Compound, Case, Theory, Remark, net areal density of Al atoms added per cycle at 100 °C [atoms/nm²], net areal density of Cu atoms added per cycle at 100 °C [atoms/nm²]
"thermal ALD of CuAl2 on Al/Cu-terminated θ-CuAl2(101) from Cu(P(CH3)3)Cp, then Al(CH3)2Cl, then H2", "doses: 10 Pa for 2 s then 100 Pa for 10 s then 100 Pa for 10 s, with 5 s purges", a mean-field microkinetic model on r²SCAN+rVV10//rev-vdW-DF2 (worse than guessing on published processes), "this model missed its lab check; the precursor already loosens a ligand as it lands; the model has no sink for the precursor's carbon, so any that stays limits growth; saturation is unsure, as dense layers rebuild the surface; self-limited growth, off the film's composition, with solid C favoured", 0.00, 3.0